Calculated properties

Q: What does hybrid DFT (HSE06) give for a sulfur–lithium defect pair (S$_\text{O}$–Li$_\text{Zn}$) in zincite (ZnO) (charge 0, spin 1/2, about Cs symmetry, nucleus: S with 3 Zn at 2.28 to 2.30 Å and 1 Li at 2.43 Å, part of the defect and with the most spin) (remark: this charge is never the stable one; the isotropic part lacks core polarization)?
A: The isotropic hyperfine parameter a for ³³S is 17.4 MHz and the dipolar part T of the ³³S hyperfine tensor (A∥ = A$_{iso}$ + 2T) is 62.1 MHz.